First-principles data

Within PBEsol on HSE06 geometries, F substituting for C (F_C) in 4H-silicon carbide (4H polytype, charge 0, spin 1/2, on the quasi-cubic site of C, about Cs symmetry, nucleus: Si with 3 C at 1.83 to 1.85 Å, with the most spin) is found to have a Voronoi spin population of the atom of 0.302 electrons.

A substitutional Zn dopant neighboring a substitutional Ge dopant (Zn_Si–Ge_Si) in c-silicon (charge 0, spin 1, about Cs symmetry, nucleus: Si with 3 Si at 2.33 to 2.35 Å and 1 Zn at 2.44 Å, 3.92 Å from the atom with the most spin, mean of 2 alike) was studied in r2SCAN on HSE06 geometries (remark: the ground state is unsure), where its Voronoi spin population of the atom equals 0.192 electrons.

Within PBEsol on HSE06 geometries, interstitial N in α-quartz SiO2 (space group P3221) (charge 0, spin 1/2, about C1 symmetry, nucleus: Si with 4 O at 1.61 Å, 4.23 Å from the atom with the most spin) is found to have a Voronoi spin population of the atom of 0.000 electrons.

Within DD-PBE0 on HSE06 geometries, an interstitial F atom neighboring C substituting for O (F_i–C_O) in m-hafnia (charge 0, spin 1/2, on the O site with 3 Hf at a mean 2.08 Å, about C1 symmetry, nucleus: Hf with 7 O at 2.09 to 2.27 Å and 1 C at 2.21 Å, 2.21 Å from the atom with the most spin) (remark: a lower, rearranged state exists) is found to have a Voronoi spin population of the atom of -0.012 electrons.